First-principles data

DFT-r2SCAN predicts that Ga2TiO5 (001) [Cmcm, no. 63] has a surface energy σ of 1.09 J m-2.

DFT-r2SCAN predicts that Zr3Si (201) [P4_2/n, no. 86] has a surface energy σ of 1.97 J m-2.

DFT-r2SCAN gives Mg2PdTe2 (100) [I-42d, no. 122] a surface energy σ of 0.46 J m-2.

r2SCAN+rVV10 predicts that Cu3BS3 (110) [Pnma, no. 62] has a surface energy σ of 0.57 J m-2.

DFT-PBEsol gives CrSn6Ge6Te13 (100) [P1, no. 1] a surface energy σ of 0.34 J m-2.

r2SCAN+rVV10 predicts that YZr2O5Cl (0001) [P-3m1, no. 164] has a surface energy σ of 0.12 J m-2.

DFT-r2SCAN gives the (310) surface of BaNiP [Cmce] (no spin) a surface energy σ of 0.80 J m-2.

DFT-r2SCAN gives Na6SbP (110) [I4_1/amd, no. 141] a surface energy σ of 0.40 J m-2.

DFT-r2SCAN predicts that hcp copper (10-10) has a surface energy σ of 1.64 J m-2. Experimentally, Cu (Fm-3m) has a mean surface energy of 1.75 J/m² (in ultra high vacuum or helium).

DFT-r2SCAN gives Be8(SeO5)(SeO4)7 (11-2) [P1, no. 1] a surface energy σ of 0.51 J m-2.

DFT-r2SCAN gives Ta2FeOsAl2 (110) [Cmcm, no. 63] a surface energy σ of 2.28 J m-2.

DFT-r2SCAN predicts that Mg3NiGa3 (20-1) [C2/m, no. 12] (non-spin-polarized) has a surface energy σ of 0.80 J m-2.

DFT-r2SCAN predicts that the (102) surface of Ti2TaO5N [I41md] has a surface energy σ of 0.91 J m-2.

DFT-r2SCAN gives Pd2Cu5Hg2 (010) [Cmmm, no. 65] a surface energy σ of 0.45 J m-2.

r2SCAN+rVV10 predicts that K16Hg5Te8 (101) [P4/mmm, no. 123] has a surface energy σ of 0.31 J m-2.

DFT-r2SCAN gives Ba3Sr3ScInIr2O12 (01-12) [R32, no. 155] (remark: may be polar) a surface energy σ of 1.30 J m-2.

DFT-r2SCAN predicts that the (001) surface of AcRu2Ge2 [I4/mmm] (another cut) has a surface energy σ of 1.28 J m-2.

DFT-r2SCAN predicts that Ag4In4(TeO4)(SO4)7 (111) [Cm, no. 8] has a surface energy σ of 0.41 J m-2.

DFT-r2SCAN predicts that Ga3BAs4 (210) [Pmn2_1, no. 31] has a surface energy σ of 0.65 J m-2.

r2SCAN+rVV10 gives Na2Li4Au3Sn3 (0001) [P3m1, no. 156] a surface energy σ of 0.40 J m-2.

DFT-r2SCAN gives the (010) surface of In2TiO5 [Cmcm] a surface energy σ of 1.09 J m-2.

r2SCAN+rVV10 gives AlBPN (01-12) [R3m, no. 160] a surface energy σ of 1.99 J m-2.

DFT-r2SCAN gives CaSi2S5 (110) [C2/m, no. 12] (remark: perhaps lowered by a distortion) a surface energy σ of 0.20 J m-2.

r2SCAN+rVV10 gives TaTe2I2 (111) [C2/m, no. 12] a surface energy σ of 0.18 J m-2.